amorphous SiO2 with a surface Si-CH3 density of 4.1 nm⁻², C atom (in a molecule with no bond to the surface; bonded to 3 F and C; one of 2 alike) of intact adsorbed hexafluoroacetylacetone (enol), θ = 0.69 nm⁻²
functional: PBEsol ΔSCF on r²SCAN+rVV10 geometries
remark: not checked against measurements; one small patch, and a learned potential made the glass; at best metastable, as a reacted form is lower
ΔBE(C 1s) relative to the C bonded to 3 F and C in gaseous hfacH, average of 2 such atoms: -1.39 eV

adsorbate-free W(110), C atom (in C5H4; bonded to 2 C, and to 2 W of the surface) of the adsorbed product of the step C5H5* → C5H4* + H* (earlier: Cp is adsorbed alone), θ = 0.88 nm⁻²
functional: RPBE ΔSCF on r²SCAN+rVV10 geometries
remark: not checked against measurements; the product may have lower forms
core-level C 1s binding-energy shift (relative to C bonded to H and 2 C in gaseous CpH, C-C 1.35 to 1.46 Å, after adding the adsorbate-free surface's work function): -1.51 eV

clean monoclinic ZrO2(001) slab, C atom (in C5H7O2; bonded to 3 H and C; one of 2 alike) of reacted acetylacetone (enol) (split into C5H7O2 (on Zr) and H (on O)), θ = 0.93 nm⁻²
functional: HSE06 ΔSCF on r²SCAN+rVV10 geometries
remark: not checked against measurements; the surface is metastable, as it has a lower form; other products may be lower
C 1s core-level shift relative to C bonded to 3 H and C in gas-phase Hacac, averaged over 2 such atoms: -0.23 eV

OH-terminated amorphous HfO2 (6.7 OH nm⁻²), C atom (in C12H29N3Ta; bonded to 2 H, N and C; one of 4 alike) of the adsorbed product of the step O-H* + Ta(NtBu)(NEt2)3 → O-Ta(NtBu)(NEt2)2* + HNEt2, θ = 0.84 nm⁻²
functional: PBEsol ΔSCF on r²SCAN+rVV10 geometries
remark: not checked against measurements; one small patch, and a learned potential made the glass; the product may have lower forms
core-level C 1s binding-energy shift (relative to C bonded to 2 H, N and C in gaseous Ta(NtBu)(NEt2)3, a mean over 6 such atoms): -0.88 eV

β-Si3N4(0001) slab with 6.0 F and 6.0 NH per nm² on its surface, C atom (bonded to H, O and 2 C) of intact adsorbed AlMe2(OiPr), θ = 0.67 nm⁻²
functional: HSE06 ΔSCF on r²SCAN+rVV10 geometries
remark: not checked against measurements; at best metastable, as a reacted form is lower
ΔBE(C 1s) vs. C bonded to H, O and 2 C in AlMe2(OiPr)(g): -0.88 eV

ZnO(10-10) (wurtzite, clean surface), C atom (in C4H12HfN2; bonded to 3 H and N; C-N 1.47 Å; one of 3 alike) of the adsorbed product of the step Hf(NMe2)3* → Hf(NMe2)2* + NMe2* (earlier: Hf(NMe2)4 dissociates at its bond to NMe2), θ = 0.75 nm⁻²
functional: r²SCAN ΔSCF on r²SCAN+rVV10 geometries
remark: not checked against measurements; bonds had lengthened beforehand, which the equation doesn't show; the product may have lower forms
C 1s CLS referenced to C bonded to 3 H and N in free Hf(NMe2)4, average of 8 like atoms: -0.26 eV
ΔBE_initial(C 1s) vs. C bonded to 3 H and N in gas-phase Hf(NMe2)4, 8-atom mean: 0.83 eV
C 1s core-level shift, final-state (screening) term, referenced to the average over 8 C bound to 3 H and N in gaseous TDMAH: -1.09 eV

bare Co(0001), C atom (in C11H10Co2O5; bonded to O and Co, and to 3 Co of the surface; one of 3 alike) of the adsorbed product of the step CCTBA → CO* + C11H10Co2O5* (CCTBA dissociates at its Co-C bond), coverage 1.19 per nm²
functional: RPBE ΔSCF on r²SCAN+rVV10 geometries
remark: not checked against measurements; the product may have lower forms
core-level C 1s binding-energy shift (relative to C bonded to O and Co in gaseous CCTBA, a mean over 6 such atoms, after adding the adsorbate-free surface's work function): -2.67 eV

Si(100)-2×1 surface saturated with H–Si–Si–NH2 dimers, all oriented the same way within a row, C atom (in C5H2F6O2; bonded to H and 2 C) of reacted hexafluoroacetylacetone (enol) (inserted into a surface Si-Si bond), θ = 0.85 nm⁻²
functional: PBEsol ΔSCF on r²SCAN+rVV10 geometries
remark: not checked against measurements; other products may be lower
C 1s binding energy minus that of C attached to H and 2 C in gas-phase hexafluoroacetylacetone: -2.68 eV

O-precovered Ru(0001) (0.25 ML, hcp sites, 2×2), C atom (bonded to H, 2 C and Pt) of intact adsorbed Pt(MeCp)Me3, θ = 0.99 nm⁻²
functional: PBEsol ΔSCF on r²SCAN+rVV10 geometries
remark: not checked against measurements; partly dissociated, with a bond stretched by over 18%
core-level C 1s binding-energy shift (relative to C bonded to H, 2 C and Pt in gaseous Pt(MeCp)Me3, 1.41, 1.43 and 2.33 Å from its heavy neighbours, after adding the adsorbate-free surface's work function): -1.32 eV

non-crystalline Al2O3 carrying 7.2 fluorine atoms per nm² of surface, C atom (bonded to 2 C and F; one of 2 alike) of intact adsorbed hexafluorobutadiene, θ = 0.90 nm⁻²
functional: PBEsol ΔSCF on r²SCAN+rVV10 geometries
remark: not checked against measurements; one small patch, and a learned potential made the glass; the surface is metastable, as it has a lower form
core-level C 1s binding-energy shift relative to C bonded to 2 C and F in gaseous C4F6: 0.14 eV

bare Mo(110), C atom (in C8H24N4Ta; bonded to 3 H and N; one of 8 alike) of reacted Ta(NMe2)5 (split into C8H24N4Ta (on Mo) and C2H6N (on Mo)), coverage 0.89 per nm²
functional: r²SCAN ΔSCF on r²SCAN+rVV10 geometries
remark: not checked against measurements; other products may be lower; the hole is probably overscreened in this small cell; a charge-transfer final state, so the main line may lie higher
C 1s BE shift (adsorbate-free surface WF added, ref. C bonded to 3 H and N in PDMAT gas): 0.05 eV

pristine (0001) facet of hexagonal-phase La2O3, C atom (in C4F3; bonded to F and C, and to O of the surface; C-F 1.33 Å, C-C 1.46 Å, C-surface O 1.21 Å) of reacted hexafluorobutadiene (split into 3 × F (on La) and C4F3 (on La and O)), θ = 0.83 nm⁻²
functional: r²SCAN ΔSCF on r²SCAN+rVV10 geometries
remark: not checked against measurements; other products may be lower; a little less sure, as it converged slowly
C 1s core-level shift with respect to C bound to 2 F and another C in gaseous C4F6: -1.88 eV
final-state contribution to the C 1s core-level shift relative to C bonded to 2 F and C in gas-phase C4F6: -1.63 eV